Calculated properties

1. AuRb3K2O2Te [Pmm2]: r2SCANh K5AuO2Te–Rb5AuO2Te mixing energy (P4/mmm endmembers as reference) 8.783 meV atom⁻¹